Computed values

formula & method & electrons' drift velocity at breakdown [10⁷ cm/s] \\
\hline
3C-C (thickness 20 µm, doping 2e15 cm⁻³) & PBE electron-phonon scattering with PBE bands corrected to HSE06, in an energy-diffusion equation & 1.79 \\